Calculated properties

intermetallic CaAg₂In (Fm3̄m, no. 225) by LDA → density of states within about 0.2 eV of the Fermi level 0.426 states/eV per atom, mean Fermi velocity 7.947 10⁵ m/s
hexagonal Fe₂Ge by PBEsol+SOC → density of states within about 0.2 eV of the Fermi level 0.980 states/eV per atom, largest spin moment on one atom 2.249 μB, largest orbital moment on one atom, in size 0.049 μB
intermetallic TiTaWMo (Pm, no. 6) by r2SCAN+rVV10 → density of states within about 0.2 eV of the Fermi level 0.950 states/eV per atom, mean Fermi velocity 4.141 10⁵ m/s
intermetallic TaCr₂Mn (F4̄3m, no. 216), -1.2% biaxial strain parallel to (111) by r2SCAN → density of states within about 0.2 eV of the Fermi level 0.500 states/eV per atom, mean Fermi velocity 2.580 10⁵ m/s, energy relative to the unstrained cell 4.065 meV/atom, mean in-plane stress, positive in tension -4.358 GPa
VCu (Cmmm) by r2SCAN → density of states within about 0.2 eV of the Fermi level 1.031 states/eV per atom, mean Fermi velocity 2.858 10⁵ m/s
IrAuSn4 (P4/mmm) by PBEsol → density of states within about 0.2 eV of the Fermi level 0.378 states/eV per atom, Drude plasma energy (mean over directions) 5.085 eV, Drude plasma energy (in the basal plane) 4.854 eV, Drude plasma energy (along c) 5.518 eV, resistivity times mean free path, ρλ (mean over directions) 15.49 10⁻¹⁶ Ω m², resistivity times mean free path, ρλ (in the basal plane) 16.80 10⁻¹⁶ Ω m²
CHf₃Si (Cmcm, no. 63) by LDA → density of states within about 0.2 eV of the Fermi level 0.542 states/eV per atom
intermetallic GaAg₃ (P6̄m2, no. 187) by LDA → density of states within about 0.2 eV of the Fermi level 0.208 states/eV per atom
zirconium titanium molybdenum nitride Zr₂TiMoN₄ (I4/mmm, no. 139) by HSE06 → density of states within about 0.2 eV of the Fermi level 0.512 states/eV per atom
CrB-type niobium monoboride (Cmcm, no. 63) by r2SCAN → density of states within about 0.2 eV of the Fermi level 0.231 states/eV per atom, mean Fermi velocity 6.121 10⁵ m/s, Drude plasma energy (mean over directions) 4.933 eV, resistivity times mean free path, ρλ (mean over directions) 14.09 10⁻¹⁶ Ω m²
cobalt aluminum silicide Co₂AlSi (Fm3̄m, no. 225), +1.6% biaxial strain parallel to (110) by HISS → density of states within about 0.2 eV of the Fermi level 0.190 states/eV per atom, spin polarisation near the Fermi level 16.25 %, largest spin moment on one atom 0.994 μB, energy relative to the unstrained cell 7.143 meV/atom, mean in-plane stress, positive in tension 6.511 GPa
ordered Ba₂Mg₀.₅Cd₀.₅ (P4/mmm, no. 123) by r2SCAN → density of states within about 0.2 eV of the Fermi level 0.988 states/eV per atom